Calculated properties

## Cd2AsBr (space group R3m, rhombohedral), sheet, 4-layer
DFT (LDA) results
remark: doubtful
work function: 4.9 eV

## Pd2Ni3 (space group Immm, orthorhombic), (0 0 1) surface, 6.8 Å thick
DFT-PBE results
work function: 4.6 eV

## ordered NiGe0.5Si0.5 (space group Pmc2_1, orthorhombic), (0 1 0) surface, 17.3 Å thick
DFT-PBEsol results
work function: 4.4 eV

## CoCu2Ti (space group P4mm, tetragonal), (1 1 0) surface, 6.4 Å thick
DFT-r2SCAN results
work function: 4.7 eV